Computed values

- Al(CH2CHCH2)(N(CH3)2)2(ads) on CoAl(110) with Al/Co surface termination: rev-vdW-DF2 (remark: the program warned about an electronic state) longest C-C bond length within the adsorbate 1.51 Å, Al-C bond length within the adsorbate 2.05 Å, longest Al-N bond length within the adsorbate 2.00 Å, C-N bond length within the adsorbate 1.48 Å
- Ir(EtCp)(chd) adsorbed on Ir(111) precovered with 7.4 O per nm², 1.61 nm² cell, chd: 1,3-cyclohexadiene: rev-vdW-DF2 (remark: includes a transfer of charge that depends on the cell, and is probably overstated; an adsorbed state may be short-lived) longest C-C bond length within the adsorbate 1.54 Å, longest Ir-C bond length within the adsorbate 2.26 Å